Formula & Space group & Case & Theory & Remark & Density of states effective mass for electrons m$_{de}$ with the HSE06 hybrid functional [m_0] \\
\hline
Ba2YNbO6 & Fm-3m & - & HSE06 with spin-orbit coupling where it matters, at 300 K & - & 2.67 \\
tetragonal Be2 Ge1 N4 Si1 & I-4, tetragonal & - & HSE06 with spin-orbit coupling where it matters, at 300 K & - & 0.50 \\
orthorhombic Mg1 O5 Pb2 & Cmcm, orthorhombic & - & HSE06 with spin-orbit coupling where it matters, at 300 K & - & 0.23 \\
orthorhombic Ba1 O6 Te2 & Cmcm, orthorhombic & - & HSE06 with spin-orbit coupling where it matters, at 300 K & - & 1.13 \\
rhombohedral In1 O6 Y3 & R-3, rhombohedral & - & HSE06 with spin-orbit coupling where it matters, at 300 K & - & 0.46 \\
cubic Ga5 Lu3 O12 & Ia-3d, cubic & - & HSE06 with spin-orbit coupling where it matters, at 300 K & - & 0.32 \\
Nd2MgTiO6 & P21/c & - & HSE06 with spin-orbit coupling where it matters, at 300 K & without spin-orbit coupling & 2.20 \\
monoclinic As2 O11 Ti4 & C2/c, monoclinic & - & HSE06 with spin-orbit coupling where it matters, at 300 K & - & 2.82 \\
orthorhombic Al1 B1 O4 Sn1 & Pnma, orthorhombic & - & HSE06 with spin-orbit coupling where it matters, at 300 K & - & 4.49 \\
cubic Ba3 O6 W1 & Fm-3m, cubic & - & HSE06 with spin-orbit coupling where it matters, at 300 K & - & 1.66 \\
monoclinic Ga1 La2 N3 & C2/c, monoclinic & - & HSE06 with spin-orbit coupling where it matters, at 300 K & - & 1.10 \\
orthorhombic Ga6 O13 Sr4 & Iba2, orthorhombic & - & HSE06 with spin-orbit coupling where it matters, at 300 K & - & 0.32 \\
trigonal Al1 Ga1 N2 & P3m1, trigonal & - & HSE06 with spin-orbit coupling where it matters, at 300 K & - & 0.26 \\
Ga3AlP4 & I-42m & carriers: electrons & HSE06 with spin-orbit coupling where it matters, at 300 K & - & 1.32 \\
perovskite YGaO$_{3}$ & - & - & HSE06 with spin-orbit coupling where it matters, at 300 K & - & 0.45 \\
tetragonal Hf1 O4 Zr1 & P-4m2, tetragonal & carriers: electrons & HSE06 with spin-orbit coupling where it matters, at 300 K & - & 1.03 \\
Bi2Ga4O9 & Pbam & - & HSE06 with spin-orbit coupling where it matters, at 300 K & - & 0.78 \\
orthorhombic Mg3 N4 W1 & Pmn2$_{1}$, orthorhombic & - & HSE06 with spin-orbit coupling where it matters, at 300 K & - & 2.60 \\
Ruddlesden–Popper Sr3Ti2O7 & I4/mmm & - & HSE06 with spin-orbit coupling where it matters, at 300 K & - & 1.40 \\
tetragonal O7 Sr3 Zr2 & I4/mmm, tetragonal & - & HSE06 with spin-orbit coupling where it matters, at 300 K & - & 1.02 \\
trigonal Mg2 Sb2 Sr1 & P-3m1, trigonal & carriers: electrons & HSE06 with spin-orbit coupling where it matters, at 300 K & - & 1.06 \\